## In2CrZr2Se6 [C2/m]
r²SCAN+rVV10 results
electric field gradient (EFG) Vzz at indium nuclei: -3.28 ×10²¹ V/m²
indium electric field gradient (EFG) asymmetry parameter: 0.32
magnitude of e²qQ/h at the In site: 61.2 MHz
highest NQR transition frequency for In: 10.1 MHz
electric field gradient (EFG) Vzz at chromium nuclei: 5.12 ×10²¹ V/m²
chromium electric field gradient (EFG) asymmetry parameter: 0.30